At the DFT (r2SCAN) level, the Co-Ga-Sn compound Co4Ga3Sn (P4/mmm) (+0.75% uniaxial strain parallel to [100]) shows a density of states within about 0.2 eV of the Fermi energy of 0.575 states/eV per atom, a strain-induced change in total energy of 0.403 meV atom⁻¹ and a uniaxial normal stress (compression negative) of 1.440 GPa. According to MS-PBEl, Ti3Te (Pm-3n) (+1% uniaxial strain along [001]) has a density of states within about 0.2 eV of the Fermi energy of 1.461 states/eV per atom, a strain-induced change in total energy of 0.979 meV atom⁻¹ and a uniaxial normal stress (compression negative) of 1.925 GPa. At the DFT (r2SCAN) level, the Ti-Sn compound Ti3Sn5 (Pmmm) (with the lattice vectors of Ti3In5) shows a density of states within about 0.2 eV of the Fermi energy of 0.776 states/eV per atom. At the rVV10 level, δ-Sb2Te (-1.5% uniaxial strain parallel to [11-20]) shows a density of states within about 0.2 eV of the Fermi energy of 0.069 states/eV per atom, a strain-induced change in total energy of 1.218 meV atom⁻¹ and a uniaxial normal stress (compression negative) of -0.704 GPa. At the SCAN level, niobium monoxide (Pm-3m) shows a density of states within about 0.2 eV of the Fermi energy of 0.329 states/eV per atom. At the hybrid DFT (HSE06) level, the Nb-Fe-Bi compound Nb6FeBi2 (P-62m) ((11-20)-plane biaxial strain: -4.5%) shows a density of states within about 0.2 eV of the Fermi energy of 0.563 states/eV per atom. According to hybrid DFT (HSE06), SnSeTe (C2/m) ((100)-plane biaxial strain: +0.5%) (remark: doubtful: the average over energy may be far from the value at the Fermi level itself, and can even change the other way) has a density of states within about 0.2 eV of the Fermi energy of 0.297 states/eV per atom. According to DFT (r2SCAN), Ag3Sn (Fm-3m) has a density of states within about 0.2 eV of the Fermi energy of 0.219 states/eV per atom, an average electron speed at the Fermi level of 12.11 10⁵ m/s, a single-crystal elastic constant C11 of 84.03 GPa, a single-crystal elastic constant C12 of 88.14 GPa and a single-crystal elastic constant C44 of 44.10 GPa. According to TM, Mn4GaC2As (P-6m2) (no spin) (remark: doubtful: the cell isn't fully relaxed) has a density of states within about 0.2 eV of the Fermi energy of 1.076 states/eV per atom. According to revTPSS, the Pt-Co-Al compound PtCo3Al4 (P4/mmm) (+1.5% uniaxial strain parallel to [110]) has a density of states within about 0.2 eV of the Fermi energy of 0.356 states/eV per atom. According to hybrid DFT (HSE06), the Ta-W-Mo compound TaW5Mo4 (P4/mmm) ((001)-plane biaxial strain: +3%) (remark: doubtful) has a density of states within about 0.2 eV of the Fermi energy of 0.343 states/eV per atom. According to DFT-PBEsol, SrIr3Ga2 (P6/mmm) (remark: doubtful) has a density of states within about 0.2 eV of the Fermi energy of 0.511 states/eV per atom. At the DFT (r2SCAN) level, Fe4IrMnSi2 (iron iridium manganese silicide) (P-4m2) shows a density of states within about 0.2 eV of the Fermi energy of 0.490 states/eV per atom, a spin polarization near the Fermi level of -10.15 % and a largest on-site spin moment of 2.769 μ_B. According to DFT (LDA), Ti4IrNi3 (R-3m) (+0.8% biaxial strain in the (0001) plane) has a density of states within about 0.2 eV of the Fermi energy of 1.319 states/eV per atom. According to DFT-PBEsol, the Co-In compound CoIn2 (Fm-3m) (with the lattice vectors of PdIn2) has a density of states within about 0.2 eV of the Fermi energy of 0.888 states/eV per atom, an average electron speed at the Fermi level of 4.712 10⁵ m/s, an arithmetic mean of the Voigt and Reuss shear moduli of 30.64 GPa, a polycrystalline Young's modulus (Hill) of 76.49 GPa, a single-crystal elastic constant C11 of 95.87 GPa and a single-crystal elastic constant C12 of 28.03 GPa. According to DFT (LDA), Fe3Cd (Pm-3n) has a density of states within about 0.2 eV of the Fermi energy of 1.087 states/eV per atom, a spin polarization near the Fermi level of -62.63 % and a largest on-site spin moment of 2.453 μ_B. According to MS-PBEl, Ba2SrRuO6 (barium strontium ruthenium oxide) (Fm-3m) has a density of states within about 0.2 eV of the Fermi energy of 0.515 states/eV per atom, a spin polarization near the Fermi level of 99.98 % and a largest on-site spin moment of 1.368 μ_B. According to AM05+SOC, TiAg3 (Fm-3m) has a density of states within about 0.2 eV of the Fermi energy of 0.939 states/eV per atom. According to DFT (r2SCAN), LaTiNi2Ge2 (lanthanum titanium nickel germanide) (P-3m1) ((0001)-plane biaxial strain: +2%) has a density of states within about 0.2 eV of the Fermi energy of 0.637 states/eV per atom, a strain-induced change in total energy of 11.51 meV atom⁻¹ and an average in-plane stress (σxx + σyy)/2 (tensile > 0) of 5.213 GPa. At the N12-SX level, CuSnSb2 (copper tin antimonide) (I-42d) (at 4.5 GPa) shows a density of states within about 0.2 eV of the Fermi energy of 0.425 states/eV per atom. According to DFT-PBEsol, Cd3Be2Se3Te2 (R3m) (at 4 GPa) has a density of states within about 0.2 eV of the Fermi energy of 0.240 states/eV per atom. According to hybrid DFT (HSE06), the Co-Ir-Pd compound Co2IrPd (P21/m) has a density of states within about 0.2 eV of the Fermi energy of 0.377 states/eV per atom, a spin polarization near the Fermi level of -29.90 % and a largest on-site spin moment of 2.261 μ_B. According to DFT (LDA), the V-Mn-Fe-Al compound VMnFeAl (F-43m) has a density of states within about 0.2 eV of the Fermi energy of 0.964 states/eV per atom, an average electron speed at the Fermi level of 2.081 10⁵ m/s, a spin polarization near the Fermi level of -32.57 % and a largest on-site spin moment of 0.459 μ_B. According to DFT (r2SCAN), the Cr-Mn compound CrMn2 (Fd-3m) has a density of states within about 0.2 eV of the Fermi energy of 1.402 states/eV per atom. According to DFT-PBEsol, Cr2GaC MAX phase (P63/mmc) (-3% biaxial strain in the (0001) plane, other dimensions held) has a density of states within about 0.2 eV of the Fermi energy of 0.676 states/eV per atom, a strain-induced change in total energy of 29.55 meV atom⁻¹ and an average in-plane stress (σxx + σyy)/2 (tensile > 0) of -15.97 GPa. At the hybrid DFT (HSE06) level, simple hexagonal silicon (P6/mmm) shows a density of states within about 0.2 eV of the Fermi energy of 0.316 states/eV per atom and an average electron speed at the Fermi level of 16.67 10⁵ m/s. According to AM05, TaNbInC (tantalum niobium indium carbide) (P-3m1) has a density of states within about 0.2 eV of the Fermi energy of 0.416 states/eV per atom. At the DFT (r2SCAN) level, the Hf-Ir-Pd compound Hf5Ir4Pd (P4/mmm) shows a density of states within about 0.2 eV of the Fermi energy of 0.696 states/eV per atom. According to r2SCAN+rVV10, Pt3S2Se2Te2 (P3m1) has a density of states within about 0.2 eV of the Fermi energy of 0.345 states/eV per atom. According to DFT (r2SCAN), the Ti-W compound Ti3W2 (R-3m) has a density of states within about 0.2 eV of the Fermi energy of 1.050 states/eV per atom. According to DFT (r2SCAN), Ti4NiGaN2 (titanium nickel gallium nitride) (P-6m2) (-1.5% strain along [1-100], no Poisson relaxation) has a density of states within about 0.2 eV of the Fermi energy of 0.659 states/eV per atom, a strain-induced change in total energy of 2.753 meV atom⁻¹ and a uniaxial normal stress (compression negative) of -4.760 GPa. According to DFT (r2SCAN), the Nb-Mo-Pt compound Nb2MoPt (P4/mmm) has a density of states within about 0.2 eV of the Fermi energy of 0.868 states/eV per atom and an average electron speed at the Fermi level of 4.039 10⁵ m/s.